1. gaseous Al(iPr)Cl2, name: dichloro(isopropyl)aluminium: ωB97M-V//ωB97X-D3(BJ) Al 3p character of the added electron's orbital in the geometry-optimised anion 42 %, Al 3s character of the added electron's orbital in the geometry-optimised anion 26 %, Cl 3p character of the added electron's orbital in the geometry-optimised anion 12 %, C 2p character of the added electron's orbital in the geometry-optimised anion 7 %, proportion of the added electron's orbital lying outside the occupied shells of the free atoms at the optimized anion geometry 9 %, rms radius of the added electron's orbital at the anion equilibrium geometry 2.1 Å
2. Si(100)-2×1:H, with a single H on every dimer atom, reaction Si3H8 → SiH(SiH3)2* + H* (opening one of the surface's Si-Si bonds), 1.18 nm² cell, gas at 10 Pa: transition-state theory on HSE06-D3(BJ)//r2SCAN+rVV10 (remark: r2SCAN+rVV10 missed its lab check on sticking probabilities; with estimated vibrations) base-10 logarithm of the unimolecular rate constant from the adsorbed state in s⁻¹ at 250 °C -8.6
3. aqueous cleavage of the Si-P bond of SiH2(OH)-PH2 (a cluster model of phosphorus-doped silicon) by HF, 3 further explicit waters, etchant at 1 mol/L, associative path: LC-ωPBE-D3(BJ)/SMD//B3LYP-D4 (remark: this method missed its lab check) effective activation Gibbs energy at 25 °C (maximum rise above the lowest preceding minimum, reactants included) 54.2 kJ mol⁻¹, per-bond log10 TST rate (rate in s⁻¹) for 1 M etchant at T = 25 °C 3.3
4. the gas-phase dissociation Ni(CO)⁺ → Ni⁺ + CO: ωB97M-V//ωB97X-D3(BJ) (remark: not checked against measurements; unsure, as CCSD(T) disagrees; the double hybrid and the other functionals disagree) energy of dissociation at 0 K 1.68 eV